First-principles data

Calculations on GaSi$_{18}$As$_{6}$ (space group P$\bar{3}$1m, No. 162) with r2SCAN yield a bulk modulus B$_{0}$ of 45 GPa. With r2SCAN, we obtain for Pd5PbAs (space group P4/mmm) a bulk modulus B$_{0}$ of 146 GPa. Calculations on Zr$_{2}$InCuS$_{6}$ (space group P2$_{1}$/m, No. 11) with r²SCAN+rVV10 yield a bulk modulus B$_{0}$ of 47 GPa. With r2SCAN, we obtain for Rh$_{2}$Mg$_{2}$Lu (space group I4/mmm, No. 139) a bulk modulus B$_{0}$ of 90 GPa. With r2SCAN, we obtain for Pd$_{3}$RhSi$_{2}$ (space group Pn$\bar{3}$m, No. 224) a bulk modulus B$_{0}$ of 192 GPa. With r²SCAN+U, we obtain for WTl$_{2}$O$_{6}$ (space group P2/c, No. 13) a bulk modulus B$_{0}$ of 98 GPa. With r²SCAN+rVV10, we obtain for RhTe2 (space group Pa-3) a bulk modulus B$_{0}$ of 109 GPa. Calculations on ZnCo$_{4}$Zr$_{7}$As$_{8}$ (space group P3m1, No. 156) with r2SCAN yield a bulk modulus B$_{0}$ of 121 GPa. With r²SCAN+rVV10, we obtain for Nd$_{3}$CsTe$_{4}$ (space group P6$_{3}$/mmc, No. 194) a bulk modulus B$_{0}$ of 42 GPa. With r2SCAN, we obtain for TaSc$_{23}$Se$_{24}$S$_{24}$ (space group P1, No. 1) a bulk modulus B$_{0}$ of 59 GPa. With r²SCAN+rVV10, we obtain for AgInSi2As4 (space group I-4) a bulk modulus B$_{0}$ of 73 GPa. Calculations on PtMg$_{4}$F$_{12}$ (space group P2$_{1}$2$_{1}$2, No. 18) with r2SCAN yield a bulk modulus B$_{0}$ of 61 GPa. With r2SCAN, we obtain for NaSiBO$_{4}$ (space group P1, No. 1) a bulk modulus B$_{0}$ of 92 GPa. Calculations on Zr$_{3}$Y$_{6}$O$_{13}$Cl$_{2}$F$_{2}$ (space group R$\bar{3}$m, No. 166) with r²SCAN+rVV10 yield a bulk modulus B$_{0}$ of 85 GPa. Calculations on Rb8FeSb7S16 (space group C2) with r²SCAN+rVV10 yield a bulk modulus B$_{0}$ of 18 GPa. With r²SCAN+U+rVV10, we obtain for Ti$_{3}$Co$_{9}$Si$_{16}$B$_{2}$O$_{50}$ (space group P1, No. 1) a bulk modulus B$_{0}$ of 36 GPa.